Calculated properties

- α-Al2O3 (No. 167), hydrogen substituting for oxygen (HO), q = -2, S = 1/2, H displaced into an interstitial-vacancy-like configuration: GGA-PBEsol H–Al distance (4th nearest Al among the neighbors of H and of its original site) 3.00 angstrom, H–Al stretching force constant for the 4th nearest Al among the neighbors of H and of its initial site 0.2 eV/Å²